Calculated properties

[ωB97M-V/SMD//B3LYP-D4] wet-etch step in which H3PO4 and H3O⁺ in water jointly break the Si-O bond of the SiO2 cluster model Si(OSiH3)3-OH, 3 further explicit waters, etchant at 1 mol/L, its parts already together, associative path (remark: this method missed its lab check): electronic energy ΔE of the prereaction complex referenced to the free reactants = -37.6 kJ mol⁻¹, ΔEel(separated reactants → TS1, Si–O formation + H transfer) = -6.0 kJ mol⁻¹, electronic energy ΔE of the addition intermediate referenced to the free reactants = -24.0 kJ mol⁻¹, ΔE(TS2, Si–O cleavage) relative to separated reactants = -11.6 kJ mol⁻¹, ΔE_elec of the product complex vs. separated reactants = -53.8 kJ mol⁻¹
[ωB97M-V/SMD//B3LYP-D4] the aqueous cleavage of the Si-O bond of Si(OH)3-OB(OH)2 (a cluster model of borosilicate glass) by HF with H3O⁺, 3 further explicit waters, etchant at 1 mol/L, its parts already together, associative path (remark: this method missed its lab check): electronic energy ΔE of the prereaction complex referenced to the free reactants = -47.9 kJ mol⁻¹, electronic energy of the first saddle point (Si–F bond making with 2 H transfers) relative to the separated-reactant asymptote = -7.1 kJ mol⁻¹, electronic energy ΔE of the addition intermediate referenced to the free reactants = -59.1 kJ mol⁻¹, electronic energy change from the separated reactants to the second transition state, in which the Si–O bond is cleaved and 2 H transfers take place = -24.2 kJ mol⁻¹, ΔE_elec of the product complex vs. separated reactants = -73.7 kJ mol⁻¹
[ωB97M-V/SMD//B3LYP-D4] the aqueous cleavage of the B-O bond of [B(OH)2(OOH)-OH]⁻ by H2O2 (keeping its O-O bond), 3 further explicit waters, etchant at 1 mol/L, dissociative path (remark: this method missed its lab check): electronic energy ΔE of the prereaction complex referenced to the free reactants = -59.2 kJ mol⁻¹, electronic energy of the first transition state relative to the separated reactants (B-O breaks and H transfer) = 0.1 kJ/mol, electronic energy of the intermediate relative to the separated reactants (with the bond broken and nothing in its place) = -18.6 kJ/mol, E_elec of the B–O bond-forming transition state TS2 relative to the sum of the isolated reactant energies = -0.6 kJ mol⁻¹, ΔE_elec of the product complex vs. separated reactants = -57.7 kJ mol⁻¹
[ωB97M-V/SMD//B3LYP-D4] SiF3-OB(OH)2 + F⁻ reaction in water (Si-O cleavage, borosilicate glass cluster model), 3 further explicit waters, etchant at 1 mol/L, associative path (remark: this method missed its lab check): electronic energy ΔE of the prereaction complex referenced to the free reactants = -54.8 kJ mol⁻¹, first-intermediate (adduct) electronic energy relative to the free reactants = -115.2 kJ mol⁻¹, E_elec of the Si–O bond-forming transition state TS2 relative to the sum of the isolated reactant energies = -93.2 kJ mol⁻¹, Eel(INT2, adduct) − Eel(separated reactants) = -122.1 kJ mol⁻¹, ΔE‡ of TS3 for 3 H transfers, measured from the separated reactants = -80.6 kJ mol⁻¹, electronic energy of the third intermediate (an adduct) with respect to the isolated reactants = -108.8 kJ mol⁻¹
[ωB97M-V/SMD//B3LYP-D4] aqueous cleavage of the Ge-N bond of Ge(OH)3-NHGeH3 (a cluster model of germanium oxynitride) by HF2⁻, 3 further explicit waters, etchant at 1 mol/L, associative path (remark: this method missed its lab check): electronic energy ΔE of the prereaction complex referenced to the free reactants = -66.3 kJ mol⁻¹, electronic energy change from the separated reactants to the first transition state (forming the Ge-F bond) = -60.4 kJ mol⁻¹, first-intermediate (adduct) electronic energy relative to the free reactants = -106.2 kJ mol⁻¹, E_elec of the Ge–F bond-forming transition state TS2 relative to the sum of the isolated reactant energies = -77.6 kJ mol⁻¹, Eel(INT2, adduct) − Eel(separated reactants) = -111.1 kJ mol⁻¹, E_elec(TS3, Ge–N cleavage) − ΣE_elec(isolated reactants) = -71.3 kJ mol⁻¹
[ωB97M-V/SMD//B3LYP-D4] the aqueous cleavage of the Si-N bond of Si(NHSiH3)2(OH)-NHSiH3 (a cluster model of silicon nitride) by HF2⁻ with NH4⁺, 3 further explicit waters, etchant at 1 mol/L, its parts already together, associative path (remark: this method missed its lab check): electronic energy ΔE of the prereaction complex referenced to the free reactants = -28.2 kJ mol⁻¹, electronic energy change from the separated reactants to the first transition state (forming the Si-F bond) = -17.6 kJ mol⁻¹, electronic energy ΔE of the addition intermediate referenced to the free reactants = -83.1 kJ mol⁻¹, ΔE(TS2, Si–N cleavage) relative to separated reactants = -61.2 kJ mol⁻¹, ΔE_elec of the product complex vs. separated reactants = -108.8 kJ mol⁻¹
[ωB97M-V/SMD//B3LYP-D4] acid hydrolysis of the Si–F bond in Si(SiH3)3–F (a cluster model of halogen-etched silicon) by H3O⁺ in aqueous solution, 3 further explicit waters, etchant at 1 mol/L, direct path with no adduct (remark: this method missed its lab check; probably too high, as the hydronium must stay beside the bond): electronic energy ΔE of the prereaction complex referenced to the free reactants = -22.9 kJ mol⁻¹, ΔE_elec of the product complex vs. separated reactants = 7.7 kJ mol⁻¹
[ωB97M-V/SMD//B3LYP-D4] HBr-mediated Al–O bond scission in the Al2O3 model cluster Al(OH)2(H2O)-OAl(OH)2(H2O) in water, 3 further explicit waters, etchant at 1 mol/L, its parts already together, direct path with no adduct (remark: this method missed its lab check; includes the metal's uptake of water; the metal may hold too few waters; forms with a further bridge, which can be much lower, were left out): electronic energy ΔE of the prereaction complex referenced to the free reactants = -116.7 kJ mol⁻¹, electronic energy of the transition state relative to the separated reactants (Al-Br forms and Al-O breaks) = -66.0 kJ/mol, ΔE_elec of the product complex vs. separated reactants = -69.0 kJ mol⁻¹
[ωB97M-V/SMD//B3LYP-D4] H3O⁺-assisted hydrolysis of WO2(OH)–OWO2OH (a cluster mimicking WO3) at the W–O bond in water, 3 further explicit waters, etchant at 1 mol/L, hydrolysis (remark: this method missed its lab check; probably too high, as the hydronium must stay beside the bond; includes the metal's uptake of water; the metal may hold too few waters; forms with a further bridge, which can be much lower, were left out): electronic energy ΔE of the prereaction complex referenced to the free reactants = -82.2 kJ mol⁻¹, transition-state electronic energy for W–O bond cleavage relative to separated reactants = -37.4 kJ mol⁻¹, ΔE_elec of the product complex vs. separated reactants = -27.4 kJ mol⁻¹
[ωB97M-V/SMD//B3LYP-D4] the aqueous cleavage of the P-O bond of PO(OH)2-OPO(OH)2 (a cluster model of phosphosilicate glass) by HF, 3 further explicit waters, etchant at 1 mol/L, associative path (remark: this method missed its lab check): electronic energy ΔE of the prereaction complex referenced to the free reactants = -83.8 kJ mol⁻¹, ΔEel(separated reactants → TS1, P–F formation + H transfer) = -11.8 kJ mol⁻¹, first-intermediate (adduct) electronic energy relative to the free reactants = -32.6 kJ mol⁻¹, relative electronic energy of TS2 (H transfer, separated reactants as zero) = -31.0 kJ mol⁻¹, Eel(INT2, adduct) − Eel(separated reactants) = -58.4 kJ mol⁻¹, Eel(TS3, P–O breaking and H transfer) − Eel(separated reactants) = -44.9 kJ mol⁻¹
[ωB97M-V/SMD//B3LYP-D4] Si nitride Si-N scission by H2SO4 (Si(NH2)2(OH)-NHSiH3 cluster, aqueous phase), 3 further explicit waters, etchant at 1 mol/L, its parts already together, associative path (remark: this method missed its lab check): electronic energy ΔE of the prereaction complex referenced to the free reactants = -99.7 kJ mol⁻¹, ΔEel(separated reactants → TS1, Si–O formation + H transfer) = -94.9 kJ mol⁻¹, first-intermediate (adduct) electronic energy relative to the free reactants = -162.7 kJ mol⁻¹, E_elec of the Si–O bond-forming transition state TS2 relative to the sum of the isolated reactant energies = -127.5 kJ mol⁻¹, Eel(INT2, adduct) − Eel(separated reactants) = -155.2 kJ mol⁻¹, Eel(TS3, Si–O breaking and H transfer) − Eel(separated reactants) = -129.9 kJ mol⁻¹
[ωB97M-V/SMD//B3LYP-D4] aqueous cleavage of the Sn-O bond of Sn(OH)3-OGa(OH)2(H2O) (a cluster model of an oxide of In, Ga, Zn or Sn, such as IGZO or ITO) by OH⁻, 3 further explicit waters, etchant at 1 mol/L, hydrolysis (remark: this method missed its lab check; includes the metal's uptake of water; the metal may hold too few waters; forms with a further bridge, which can be much lower, were left out): electronic energy ΔE of the prereaction complex referenced to the free reactants = -204.3 kJ mol⁻¹, transition-state electronic energy for Sn–O bond cleavage relative to separated reactants = -163.0 kJ mol⁻¹, ΔE_elec of the product complex vs. separated reactants = -190.4 kJ mol⁻¹
[ωB97M-V/SMD//B3LYP-D4] the aqueous cleavage of the Hf-O bond of Hf(OH)2F-OHf(OH)3 (a cluster model of HfO2) by H3PO4, 3 further explicit waters, etchant at 1 mol/L, a path on which the metal first binds the new group (remark: this method missed its lab check; includes the metal's uptake of water; the metal may hold too few waters; forms with a further bridge, which can be much lower, were left out): electronic energy ΔE of the prereaction complex referenced to the free reactants = -189.7 kJ mol⁻¹, electronic energy change from the separated reactants to the first transition state (forming the Hf-O bond) = -175.3 kJ mol⁻¹, electronic energy of INT1 (scissile bond intact, new group other than water bound to the metal) relative to the isolated reactants = -224.5 kJ mol⁻¹, relative electronic energy of TS2 (H transfer, separated reactants as zero) = -167.9 kJ mol⁻¹, electronic energy, with respect to the isolated reactants, of the second intermediate with the bond unbroken and a new group other than H2O bound to the metal centre = -167.8 kJ mol⁻¹, E_elec(TS3, Hf–O cleavage) − ΣE_elec(isolated reactants) = -151.2 kJ mol⁻¹
[ωB97M-V/SMD//B3LYP-D4] aqueous Si etch reaction in which HF aided by acetic acid cleaves the Si-Si bond of the model cluster Si(SiH3)F2-SiH3, 3 further explicit waters, etchant at 1 mol/L, its parts already together, associative path (remark: this method missed its lab check): electronic energy ΔE of the prereaction complex referenced to the free reactants = -47.8 kJ mol⁻¹, electronic energy of the first saddle point (Si–F bond making with 2 H transfers) relative to the separated-reactant asymptote = -38.4 kJ mol⁻¹, first-intermediate (adduct) electronic energy relative to the free reactants = -58.1 kJ mol⁻¹, Eel(INT2, bond cleaved, new group on the center) − Eel(separated reactants) = 8.2 kJ mol⁻¹, ΔE‡ of TS3 for 2 H transfers, measured from the separated reactants = 13.9 kJ mol⁻¹, ΔE_elec of the product complex vs. separated reactants = -164.4 kJ mol⁻¹
[ωB97M-V/SMD//B3LYP-D4] Ge-H bond scission by HF in GeH2(GeH3)-H (a Ge model cluster) in water, 3 further explicit waters, etchant at 1 mol/L, direct path with no adduct (remark: this method missed its lab check): electronic energy ΔE of the prereaction complex referenced to the free reactants = -17.2 kJ mol⁻¹, electronic energy of the transition state relative to the separated reactants (Ge-F forms, Ge-H breaks and 4 H transfers) = 99.9 kJ/mol, ΔE_elec of the product complex vs. separated reactants = -8.9 kJ mol⁻¹
[ωB97M-V/SMD//B3LYP-D4] Si–Si scission by HF2⁻(aq) at SiH(OH)-Si in a Si(100) cluster model (edge site, H-terminated Si10 cage), 3 further explicit waters, etchant at 1 mol/L, associative path (remark: this method missed its lab check): electronic energy ΔE of the prereaction complex referenced to the free reactants = -39.9 kJ mol⁻¹, electronic energy of the first saddle point (Si–F bond making with 2 H transfers) relative to the separated-reactant asymptote = -16.6 kJ mol⁻¹, first-intermediate (adduct) electronic energy relative to the free reactants = -33.1 kJ mol⁻¹, Eel(INT2, bond cleaved, new group on the center) − Eel(separated reactants) = -19.9 kJ mol⁻¹, ΔE(TS3, H transfer) relative to isolated reactants = 0.1 kJ mol⁻¹, ΔE_elec of the product complex vs. separated reactants = -154.7 kJ mol⁻¹
[ωB97M-V/SMD//B3LYP-D4] Si-O bond breaking by aqueous F⁻ etchant in the Si(OH)3-OAl(OH)2(H2O) cluster model of Al silicate, 3 further explicit waters, etchant at 1 mol/L, associative path (remark: this method missed its lab check; includes the metal's uptake of water; the metal may hold too few waters; forms with a further bridge, which can be much lower, were left out): electronic energy ΔE of the prereaction complex referenced to the free reactants = -101.3 kJ mol⁻¹, electronic energy change from the separated reactants to the first transition state (forming the Si-F bond) = -30.5 kJ mol⁻¹, electronic energy ΔE of the addition intermediate referenced to the free reactants = -86.0 kJ mol⁻¹, ΔE(TS2, Si–O cleavage) relative to separated reactants = -75.6 kJ mol⁻¹, ΔE_elec of the product complex vs. separated reactants = -89.9 kJ mol⁻¹
[ωB97M-V/SMD//B3LYP-D4] reaction [Ga(OH)3–OSi(OH)3]⁻(aq) + HF(aq) (Ga–O cleavage, Ga silicate cluster model), 3 further explicit waters, etchant at 1 mol/L, a path on which the metal first binds the new group (remark: this method missed its lab check; includes the metal's uptake of water; the metal may hold too few waters; forms with a further bridge, which can be much lower, were left out): electronic energy ΔE of the prereaction complex referenced to the free reactants = -82.2 kJ mol⁻¹, electronic energy change from the separated reactants to the first transition state (forming the Ga-F bond) = -54.0 kJ mol⁻¹, electronic energy of INT1 (scissile bond intact, new group other than water bound to the metal) relative to the isolated reactants = -94.9 kJ mol⁻¹, ΔE(TS2, 2 H transfers) relative to separated reactants = -38.3 kJ mol⁻¹, electronic energy, with respect to the isolated reactants, of the second intermediate with the bond unbroken and a new group other than H2O bound to the metal centre = -67.2 kJ mol⁻¹, E_elec(TS3, Ga–O cleavage) − ΣE_elec(isolated reactants) = -61.5 kJ mol⁻¹
[ωB97M-V/SMD//B3LYP-D4] the aqueous cleavage of the Si-N bond of SiF3-N(SiH3)2 (a cluster model of silicon nitride) by HF2⁻, 3 further explicit waters, etchant at 1 mol/L, associative path (remark: this method missed its lab check): electronic energy ΔE of the prereaction complex referenced to the free reactants = -35.8 kJ mol⁻¹, ΔEel(separated reactants → TS1, Si–F formation + H transfer) = -38.4 kJ mol⁻¹, first-intermediate (adduct) electronic energy relative to the free reactants = -97.0 kJ mol⁻¹, electronic energy of the second transition state relative to the separated reactants (Si-F forms and H transfer) = -68.5 kJ/mol, Eel(INT2, adduct) − Eel(separated reactants) = -96.7 kJ mol⁻¹, ΔE‡ of TS3 for 2 H transfers, measured from the separated reactants = -82.1 kJ mol⁻¹
[ωB97M-V/SMD//B3LYP-D4] cleavage of the Si–Ge bond by aqueous F⁻ in the SiH(GeH3)F-GeH3 cluster model of SiGe, 3 further explicit waters, etchant at 1 mol/L, associative path (remark: this method missed its lab check): electronic energy ΔE of the prereaction complex referenced to the free reactants = -35.1 kJ mol⁻¹, first-intermediate (adduct) electronic energy relative to the free reactants = -65.4 kJ mol⁻¹, ΔE(TS2, Si–Ge cleavage) relative to separated reactants = -22.3 kJ mol⁻¹, Eel(INT2, bond cleaved, new group on the center) − Eel(separated reactants) = -25.7 kJ mol⁻¹, electronic energy of the third intermediate relative to the separated reactants (with the bond broken and a new group on the center) = -35.1 kJ/mol, ΔEel(TS4, H transfer) vs. separated reactants = -17.8 kJ mol⁻¹
[ωB97M-V/SMD//B3LYP-D4] the aqueous cleavage of the Si-N bond of Si(NHSiH3)3-NH2 (a cluster model of silicon nitride) by water, 3 further explicit waters, in pure water, associative path (remark: this method missed its lab check): electronic energy ΔE of the prereaction complex referenced to the free reactants = -34.5 kJ mol⁻¹, electronic energy change from the separated reactants to the first transition state (forming the Si-O bond) = 32.2 kJ mol⁻¹, electronic energy ΔE of the addition intermediate referenced to the free reactants = -64.4 kJ mol⁻¹, ΔE(TS2, Si–N cleavage) relative to separated reactants = -57.4 kJ mol⁻¹, ΔE_elec of the product complex vs. separated reactants = -79.9 kJ mol⁻¹
[ωB97M-V/SMD//B3LYP-D4] cleavage of the Ga–O bond by aqueous F⁻ in the Ga(OH)2(H2O)-OGa(OH)2(H2O) cluster model of Ga2O3, 3 further explicit waters, etchant at 1 mol/L, a path on which the metal first binds the new group (remark: this method missed its lab check; includes the metal's uptake of water; the metal may hold too few waters; forms with a further bridge, which can be much lower, were left out): electronic energy ΔE of the prereaction complex referenced to the free reactants = -93.3 kJ mol⁻¹, electronic energy change from the separated reactants to the first transition state (forming the Ga-F bond) = -69.8 kJ mol⁻¹, electronic energy of the pre-cleavage intermediate bearing a new non-water ligand on the metal, referenced to the free reactants = -108.3 kJ mol⁻¹, ΔE(TS2, Ga–O cleavage) relative to separated reactants = -86.2 kJ mol⁻¹, ΔE_elec of the product complex vs. separated reactants = -99.0 kJ mol⁻¹
[ωB97M-V/SMD//B3LYP-D4] the aqueous cleavage of the Si-N bond of Si(OH)3-N(CH3)2 (a cluster model of SiCN) by H3PO4, 3 further explicit waters, etchant at 1 mol/L, associative path (remark: this method missed its lab check): electronic energy ΔE of the prereaction complex referenced to the free reactants = -100.5 kJ mol⁻¹, electronic energy change from the separated reactants to the first transition state (forming the Si-O bond) = -93.0 kJ mol⁻¹, electronic energy ΔE of the addition intermediate referenced to the free reactants = -125.2 kJ mol⁻¹, ΔE(TS2, Si–N cleavage) relative to separated reactants = -86.4 kJ mol⁻¹, ΔE_elec of the product complex vs. separated reactants = -178.6 kJ mol⁻¹
[ωB97M-V/SMD//B3LYP-D4] wet-etch step in which HF and H3O⁺ in water jointly break the Si-O bond of the SiO2 cluster model Si(OSiH3)2(OH)-OSiH3, 3 further explicit waters, etchant at 1 mol/L, its parts already together, associative path (remark: this method missed its lab check): electronic energy ΔE of the prereaction complex referenced to the free reactants = -42.2 kJ mol⁻¹, ΔEel(separated reactants → TS1, Si–F formation + H transfer) = -15.1 kJ mol⁻¹, first-intermediate (adduct) electronic energy relative to the free reactants = -28.7 kJ mol⁻¹, relative electronic energy of TS2 (H transfer, separated reactants as zero) = -21.0 kJ mol⁻¹, Eel(INT2, adduct) − Eel(separated reactants) = -41.5 kJ mol⁻¹, E_elec(TS3, Si–O cleavage) − ΣE_elec(isolated reactants) = -40.2 kJ mol⁻¹
[ωB97M-V/SMD//B3LYP-D4] aqueous-phase reaction of OH⁻ with SiH2(OH)-SiF3 (Si cluster model) that breaks the Si-Si bond, 3 further explicit waters, etchant at 1 mol/L, associative path (remark: this method missed its lab check): electronic energy ΔE of the prereaction complex referenced to the free reactants = -90.5 kJ mol⁻¹, electronic energy of the first saddle point (Si–O bond making with 2 H transfers) relative to the separated-reactant asymptote = -48.4 kJ mol⁻¹, first-intermediate (adduct) electronic energy relative to the free reactants = -106.8 kJ mol⁻¹, Eel(TS2, Si–Si breaking) − Eel(separated reactants) = -100.2 kJ mol⁻¹, Eel(INT2, bond cleaved, new group on the center) − Eel(separated reactants) = -147.3 kJ mol⁻¹, electronic energy of the third transition state relative to the separated reactants (2 Si-O bonds form and H transfer) = -86.3 kJ/mol
[ωB97M-V/SMD//B3LYP-D4] aqueous cleavage of the Sn-O bond of Sn(CH3)(OH)2-OSn(OH)2CH3 (a cluster model of a tin-oxo resist) by acid hydrolysis with H3O⁺, 3 further explicit waters, etchant at 1 mol/L, hydrolysis (remark: this method missed its lab check; includes the metal's uptake of water; the metal may hold too few waters; forms with a further bridge, which can be much lower, were left out): electronic energy ΔE of the prereaction complex referenced to the free reactants = -103.0 kJ mol⁻¹, ΔE_elec of the product complex vs. separated reactants = -94.0 kJ mol⁻¹
[ωB97M-V/SMD//B3LYP-D4] aqueous cleavage of the Si-F bond of Si(OSiH3)3-F (a cluster model of fluorinated SiO2) by HO2⁻ (keeping its O-O bond), 3 further explicit waters, etchant at 1 mol/L, associative path (remark: this method missed its lab check): electronic energy ΔE of the prereaction complex referenced to the free reactants = -46.5 kJ mol⁻¹, electronic energy ΔE of the addition intermediate referenced to the free reactants = -96.5 kJ mol⁻¹, ΔE(TS2, Si–F cleavage) relative to separated reactants = -64.1 kJ mol⁻¹, ΔE_elec of the product complex vs. separated reactants = -73.3 kJ mol⁻¹
[ωB97M-V/SMD//B3LYP-D4] HBr-mediated Sn–O bond scission in aqueous Sn(CH3)(OH)2-OSn(OH)2CH3 (a molecular model of a tin-oxo photoresist), 3 further explicit waters, etchant at 1 mol/L, its parts already together, a path on which the metal first binds the new group (remark: this method missed its lab check; includes the metal's uptake of water; the metal may hold too few waters; forms with a further bridge, which can be much lower, were left out): electronic energy ΔE of the prereaction complex referenced to the free reactants = -100.7 kJ mol⁻¹, electronic energy change from the separated reactants to the first transition state (forming the Sn-Br bond) = -96.7 kJ mol⁻¹, electronic energy of the pre-cleavage intermediate bearing a new non-water ligand on the metal, referenced to the free reactants = -132.1 kJ mol⁻¹, ΔE_elec of the product complex vs. separated reactants = -103.3 kJ mol⁻¹
[ωB97M-V/SMD//B3LYP-D4] wet-etch step in which HF and H3O⁺ in water jointly break the Ge-O bond of the SiGe cluster model GeH2(SiH3)-OH, 3 further explicit waters, etchant at 1 mol/L, its parts already together, associative path (remark: this method missed its lab check): electronic energy ΔE of the prereaction complex referenced to the free reactants = -45.0 kJ mol⁻¹, electronic energy ΔE of the addition intermediate referenced to the free reactants = -59.8 kJ mol⁻¹, ΔE_elec of the product complex vs. separated reactants = -61.2 kJ mol⁻¹
[ωB97M-V/SMD//B3LYP-D4] aqueous cleavage of the Si-O bond of Si(C3H7)(OH)2-OSiH3 (a cluster model of a low-k film or a silane's monolayer) by HF with H3O⁺, 3 further explicit waters, etchant at 1 mol/L, its parts already together, associative path (remark: this method missed its lab check): electronic energy ΔE of the prereaction complex referenced to the free reactants = -45.3 kJ mol⁻¹, electronic energy of the first saddle point (Si–F bond making with 3 H transfers) relative to the separated-reactant asymptote = 1.4 kJ mol⁻¹, first-intermediate (adduct) electronic energy relative to the free reactants = -53.0 kJ mol⁻¹, ΔE(TS2, 2 H transfers) relative to separated reactants = -14.0 kJ mol⁻¹, Eel(INT2, adduct) − Eel(separated reactants) = -33.7 kJ mol⁻¹, E_elec(TS3, Si–O cleavage) − ΣE_elec(isolated reactants) = -32.2 kJ mol⁻¹
[ωB97M-V/SMD//B3LYP-D4] SiF3–CH3 + H3O⁺(aq) (Si–C acid hydrolysis, low-k OSG cluster model), no further explicit waters, etchant at 1 mol/L, direct path with no adduct (remark: this method missed its lab check; with so few waters the separated reactants lie too high, so the etchant seems too reactive): electronic energy ΔE of the prereaction complex referenced to the free reactants = -8.3 kJ mol⁻¹, electronic energy of the transition state relative to the separated reactants (Si-O forms, Si-C breaks and H transfer) = 160.7 kJ/mol, ΔE_elec of the product complex vs. separated reactants = 13.4 kJ mol⁻¹
[ωB97M-V/SMD//B3LYP-D4] aqueous-phase Si–H bond scission by H2O with H3PO4 assistance in the Si model cluster Si(SiH3)3-H, 3 further explicit waters, etchant at 1 mol/L, direct path with no adduct (remark: this method missed its lab check): electronic energy ΔE of the prereaction complex referenced to the free reactants = -26.4 kJ mol⁻¹, electronic energy of the transition state relative to the separated reactants (Si-O forms, Si-H breaks and 4 H transfers) = 93.8 kJ/mol, ΔE_elec of the product complex vs. separated reactants = -40.3 kJ mol⁻¹